First-principles data

HSE06 (partly with r2SCAN force constants) + T-matrix and Boltzmann transport predicts that Cd on C's site in 3C-SiC [F-43m] (charge +4, no free-carrier scattering, 1e20 defects/cm³) (remark: the same calculation in r2SCAN missed its lab check on dopants that give free carriers; the defect's scattering is probably a little low; from a small supercell, whose images affect the defect strongly; rough, as an atom is too loosely held to be harmonic) has a mean phonon scattering rate at 2 THz due solely to defect-induced IFC changes of 4.9 ns⁻¹, a mean phonon scattering rate at 3 THz due solely to defect-induced IFC changes of 21 ns⁻¹, a mean phonon scattering rate at 4 THz due solely to defect-induced IFC changes of 9.9 ns⁻¹, a mean phonon scattering rate at 6 THz due solely to defect-induced IFC changes of 34 ns⁻¹, a mean phonon scattering rate at 8 THz due solely to defect-induced IFC changes of 140 ns⁻¹ and a mean phonon scattering rate at 12 THz due solely to defect-induced IFC changes of 160 ns⁻¹.